First-principles data

Q: What does PBE give for a (100)-oriented anti-Ruddlesden-Popper Ca4P2O surface (6.8 Å film)?
A: The surface energy per unit area is 0.96 J m-2.

Q: What does PET-OMat-S (machine-learned potential) give for a (0001)-oriented Sr3CrN3 surface [P63/m, #176] (7.9 Å film)?
A: The surface energy per unit area is 0.47 J m-2.

Q: What does PBEsol give for a (100)-oriented Mg2CdO3 surface [C2/m, #12] (19.8 Å film)?
A: The surface energy per unit area is 0.69 J m-2.

Q: What does SCAN give for a (010)-oriented γ-aluminum trihydride surface (7.3 Å film) (remark: doubtful: it includes the strain energy of another functional's geometry)?
A: The surface energy per unit area is 0.33 J m-2.

Q: What does PBEsol give for a (001)-oriented rock-salt tantalum(IV) carbide surface [Fm-3m, #225] (8.9 Å film)?
A: The surface energy per unit area is 1.88 J m-2.
Experimentally, TaC (phase not stated) has a mean surface energy of 1.29 J/m² (1373 K).

Q: What does r2SCAN give for a (11-20)-oriented VSiC2 surface [P3m1, #156] (7.8 Å film) (remark: doubtful: it includes the strain energy of another functional's geometry)?
A: The surface energy per unit area is 2.38 J m-2.

Task: estimate the PBE result for the (11-20) surface of TiMoC [P3m1] (4.5 Å film).
Answer: surface energy per unit area 2.92 J m-2

Q: What does vdW-DF give for the (11-20) surface of PbSbAsO6 [P312] (5.2 Å film) (remark: doubtful: it includes the strain energy of another functional's geometry)?
A: The surface energy per unit area is 0.67 J m-2.